Simulation summary

HfO2 (Pca21), La on Hf's site next to Ta on Hf's site, charge +1, spin 1/2, about C1 symmetry
functional: r2SCAN on HSE06 geometries
remark: a lower, rearranged state exists; the electron may be partly the host's own
net spin on all the Hf atoms: -0.02 electrons
net spin on all the La atoms: 0.03 electrons
net spin on all the O atoms: 0.99 electrons
net spin on all the Ta atoms: 0.00 electrons

HfZrO₄ (Pc), Ta(Hf) defect, polar orthorhombic polymorph, (001) planes occupied alternately by hafnium and zirconium, defect with net charge 0, electron spin 1/2 and symmetry close to C1
functional: DD-PBE0 on HSE06 geometries
net spin on all the Hf atoms: 0.01 electrons
net spin on all the O atoms: 0.23 electrons
net spin on all the Ta atoms: 0.68 electrons
net spin on all the Zr atoms: 0.07 electrons

zircon-type HfSiO₄, Ni(Hf) defect, charge state 0, total spin 1, approximate point group C1
functional: DFT-HSE06
net spin on all the Hf atoms: 0.00 electrons
net spin on all the Ni atoms: 1.78 electrons
net spin on all the O atoms: 0.20 electrons
net spin on all the Si atoms: 0.01 electrons